Computed values

r2SCAN+rVV10 run on NaFeF3 (space group Cmcm, orthorhombic), Li_i×, 30-atom host supercell, chemical potentials taken from the elemental phases (remark: doubtful: the cell isn't fully relaxed) finished: formation energy = 0.35 eV
r2SCAN run on CuAu-type CuInSe2, Cu_i×, 32-atom host supercell, chemical potentials taken from the elemental phases finished: formation energy = 1.94 eV
r2SCAN+rVV10 run on ordered Sn0.75Ge0.25O2 (space group Pmmm, orthorhombic), V_O× (site 4 of 4), 24-atom host supercell, chemical potentials taken from the elemental phases (remark: doubtful: it includes the strain energy of another functional's geometry) finished: formation energy = 4.62 eV
PBEsol run on PbSb4Te7 (space group P-3m1, trigonal), V_Sb× (site 2 of 2), 36-atom host supercell, chemical potentials taken from the elemental phases (remark: doubtful: it includes the strain energy of another functional's geometry) finished: formation energy = 2.17 eV
PBE run on GeSb2SeTe3 (space group R3m, rhombohedral), Sb_i×, 28-atom host supercell, chemical potentials taken from the elemental phases finished: formation energy = 1.33 eV
PET-OMat-S+D3(BJ) (machine-learned potential) run on ordered GaSe0.25S0.75 (space group P3m1, trigonal), Ga_i×, 32-atom host supercell, chemical potentials taken from the elemental phases finished: formation energy = 1.18 eV
LDA run on ordered Ga0.25Al0.75As0.5Sb0.25P0.25 (space group Pm, monoclinic), Ga_P×, 32-atom host supercell, chemical potentials taken from the elemental phases (remark: doubtful: it includes the strain energy of another functional's geometry) finished: formation energy = 2.43 eV
PBE+D3(BJ) run on BiSb3Se6 (space group Cm, monoclinic), Sb_i×, 30-atom host supercell, chemical potentials taken from the elemental phases finished: formation energy = 2.12 eV
PBE run on delta-NbH2, V_Nb×, in the niobium-rich limit, using a cell of 24 atoms finished: formation energy = 1.69 eV
rev-vdW-DF2 run on NiSnO2Cl2 (space group Pmm2, orthorhombic), V_Ni×, 24-atom host supercell, chemical potentials taken from the elemental phases finished: formation energy = 1.58 eV
SevenNet-0 (machine-learned potential) run on ZrNbCN (space group P4/mmm, tetragonal), V_Nb×, 32-atom host supercell, chemical potentials taken from the elemental phases finished: formation energy = 2.51 eV
SevenNet-l3i5 (machine-learned potential) run on Si4CGe3 (space group R3m), neutral Ge-on-Si antisite (site 3 of 4), 32-atom cell, from the pure elements finished: formation energy = 0.36 eV